Calculated properties

amorphous InGaZnO4 cooled from the melt at 270 K/ps, O atom (neighbours Ga at 1.91 Å (which has 4 O), Zn at 1.94 Å (3 O), Zn at 2.02 Å (3 O), Zn at 2.21 Å (6 O); 3.03 Å from the defect) at an O vacancy (charge 0; the missing O was bonded to 1 In, 1 Ga and 2 Zn; nearest metals Ga at 1.5 Å, In at 1.9 Å, Zn at 2.2 Å, Zn at 2.5 Å and In at 3.5 Å) by r²SCAN with a full core hole (remark: such values missed their lab check; a learned potential made the glass) → E_onset(with defect) − E_onset(without defect) for the same atom's O K-edge absorption -0.18 eV, ΔE_centroid (O K-edge XAS, relative to the same atom without the defect) 0.06 eV